Within PBEsol, Ni on Al's site in alpha-Al2O3 (R-3c) (charge -1, 2 unpaired electrons) is found to have a d_Ni–O (3 nearest O) of 1.97 Å, a longitudinal force constant Φ_L(Ni–O) for the 3 O atoms nearest to Ni of 6.5 eV/Å², a Ni–O distance (4th to 6th nearest O atoms) of 2.07 Å and a Ni–O stretching force constant for the 4th to 6th nearest O atoms of 3.2 eV/Å².